hybrid DFT (HSE06) gives B substituting for O in ferroelectric LiNbO$_{3}$ [R3c] (remark: a further charge may be stable) a most positive thermodynamically stable charge state of 5 e and a lowest thermodynamically stable charge state of -3 e. DD-RSH-CAM gives Fe substituting for Al in GaAl$_{7}$N$_{8}$ [Cm] (chemically ordered alloy, 2a site, 4 N neighbors, mean bond length 1.90 Å) (remark: this method missed its lab check) a most positive thermodynamically stable charge state of 1 e and a lowest thermodynamically stable charge state of -1 e. r2SCAN with HSE06 band edges gives C on O's site in WO3 [P21/c] (on the 4e site with 2 W neighbours at a mean 1.97 Å) (remark: a lower state may be missing; a further charge may be stable) a most positive thermodynamically stable charge state of 6 e and a lowest thermodynamically stable charge state of 4 e. hybrid DFT (HSE06) gives Al substituting for Ge in α-GeSe [Pnma] (remark: not checked against measurements) a most positive thermodynamically stable charge state of 1 e and a lowest thermodynamically stable charge state of -1 e. r2SCAN with HSE06 band edges gives Sn substituting for In in c-In$_{2}$O$_{3}$ (substitutional site 8a, coordination number 6 with O ligands, mean bond length at the site 2.18 Å) (remark: a further charge may be stable; this method missed its lab check) a most positive thermodynamically stable charge state of 1 e and a lowest thermodynamically stable charge state of 0.00 e. r2SCAN with HSE06 band edges predicts that an interstitial C atom in alpha-quartz SiO$_{2}$ (remark: a lower state may be missing; the carriers may be the host's own; a charge may not be stable) has a most positive thermodynamically stable charge state of 4 e. hybrid DFT (HSE06) gives C substituting for Al in rhombohedral LaAlO$_{3}$ (remark: a further charge may be stable; this method missed its lab check) a most positive thermodynamically stable charge state of 1 e and a lowest thermodynamically stable charge state of -1 e. r2SCAN with HSE06 band edges predicts that Pb on Ga's site in zinc-blende GaAs [F-43m] (remark: this method missed its lab check) has a most positive thermodynamically stable charge state of 1 e and a lowest thermodynamically stable charge state of 0.00 e. DD-RSH-CAM gives an interstitial Cu atom in GaP (remark: a lower state may be missing; this method missed its lab check) a most positive thermodynamically stable charge state of 1 e and a lowest thermodynamically stable charge state of 0.00 e. hybrid DFT (HSE06) predicts that Co substituting for Zn in ZnTe (remark: this method missed its lab check) has a most positive thermodynamically stable charge state of 0.00 e and a lowest thermodynamically stable charge state of -1 e. DD-RSH-CAM gives interstitial As in AlSb [F-43m] (remark: a lower state may be missing; this method missed its lab check) a most positive thermodynamically stable charge state of 1 e and a lowest thermodynamically stable charge state of -1 e. r2SCAN with HSE06 band edges predicts that Cl substituting for O in MgO (remark: a further charge may be stable; this method missed its lab check) has a most positive thermodynamically stable charge state of 1 e and a lowest thermodynamically stable charge state of 0.00 e. r2SCAN with HSE06 band edges gives Ga on Ta's site in ferroelectric LiTaO3 [R3c] (remark: the carriers may be the host's own; a charge may not be stable; a further charge may be stable) a most positive thermodynamically stable charge state of 4 e. r2SCAN with HSE06 band edges predicts that I substituting for Ge in GeSi$_{3}$ [P-4m2] (ordered phase of the alloy) (remark: a charge may not be stable; this method missed its lab check) has a most positive thermodynamically stable charge state of 2 e. hybrid DFT (HSE06) gives an interstitial Co atom in cuprite Cu$_{2}$O (remark: a lower state may be missing; this method missed its lab check) a most positive thermodynamically stable charge state of 1 e and a lowest thermodynamically stable charge state of 0.00 e. r2SCAN with HSE06 band edges predicts that interstitial F in 3C-SiC [F-43m] (remark: a lower state may be missing; a charge may not be stable; a further charge may be stable) has a most positive thermodynamically stable charge state of 1 e and a lowest thermodynamically stable charge state of -1 e. r2SCAN+rVV10 with HSE06 band edges predicts that As on W's site in 2H-WS2 [P63/mmc] (remark: a further charge may be stable; this method missed its lab check) has a most positive thermodynamically stable charge state of 0.00 e and a lowest thermodynamically stable charge state of -1 e. DD-RSH-CAM predicts that In substituting for Be in wurtzite BeO [P6$_{3}$mc] (remark: a further charge may be stable; this method missed its lab check) has a most positive thermodynamically stable charge state of 1 e. hybrid DFT (HSE06) predicts that interstitial B in anatase TiO2 [I41/amd] (remark: a lower state may be missing; this method missed its lab check) has a most positive thermodynamically stable charge state of 3 e and a lowest thermodynamically stable charge state of 0.00 e. hybrid DFT (HSE06) predicts that Cd on Ga's site in CuAu-ordered GaAlAs2 [P-4m2] (an ordered alloy) (remark: not checked against measurements) has a most positive thermodynamically stable charge state of 0.00 e and a lowest thermodynamically stable charge state of -1 e. hybrid DFT (HSE06) gives As on O's site in HfZrO4 [Cmmm] (on the 4g site with 1 Hf + 2 Zr neighbours at a mean 2.10 Å) (remark: a further charge may be stable; not checked against measurements) a most positive thermodynamically stable charge state of 5 e and a lowest thermodynamically stable charge state of -1 e. DD-RSH-CAM predicts that interstitial As in 2H-MoS2 [P63/mmc] (remark: a lower state may be missing; a charge may not be stable; a further charge may be stable; this method missed its lab check) has a most positive thermodynamically stable charge state of 3 e. r2SCAN+rVV10 with HSE06 band edges predicts that interstitial Cu in γ-InSe [R3m] (remark: a lower state may be missing) has a most positive thermodynamically stable charge state of 1 e and a lowest thermodynamically stable charge state of 0.00 e. DD-RSH-CAM predicts that Na substituting for Sn in tetragonal SnO (remark: this method missed its lab check) has a most positive thermodynamically stable charge state of 0.00 e and a lowest thermodynamically stable charge state of -1 e. r2SCAN with HSE06 band edges gives Zr substituting for Ge in rutile GeO$_{2}$ [P4$_{2}$/mnm] a most positive thermodynamically stable charge state of 1 e and a lowest thermodynamically stable charge state of 0.00 e. hybrid DFT (HSE06) gives Ru substituting for Al in yttrium aluminum garnet (Y$_{3}$Al$_{5}$O$_{12}$) (substitutional site 16a, coordination number 6 with O ligands, mean bond length at the site 1.92 Å) a most positive thermodynamically stable charge state of 2 e and a lowest thermodynamically stable charge state of -1 e. DD-RSH-CAM predicts that an interstitial As atom in α-Ga$_{2}$O$_{3}$ [R-3c] (remark: a lower state may be missing; the guest may have taken a host atom's site; a further charge may be stable; this method missed its lab check) has a most positive thermodynamically stable charge state of 5 e. DD-RSH-CAM gives an interstitial H atom in corundum (Al$_{2}$O$_{3}$) (remark: this method missed its lab check) a most positive thermodynamically stable charge state of 1 e and a lowest thermodynamically stable charge state of -1 e. r2SCAN+rVV10 with HSE06 band edges gives Pd on In's site in zinc-blende InP [F-43m] a most positive thermodynamically stable charge state of 1 e. r2SCAN+rVV10 with HSE06 band edges predicts that Ir substituting for Ge in rhombohedral GeTe (remark: a further charge may be stable; this method missed its lab check) has a most positive thermodynamically stable charge state of 1 e and a lowest thermodynamically stable charge state of -3 e. r2SCAN+rVV10 with HSE06 band edges predicts that Ge on In's site in In3AlAs4 [P-43m] (an ordered alloy) (remark: this method missed its lab check) has a most positive thermodynamically stable charge state of 1 e and a lowest thermodynamically stable charge state of 0.00 e. DD-RSH-CAM gives an interstitial Mg atom in zinc-blende CdS (remark: a further charge may be stable; a lower state may be missing; this method missed its lab check) a most positive thermodynamically stable charge state of 2 e and a lowest thermodynamically stable charge state of 0.00 e.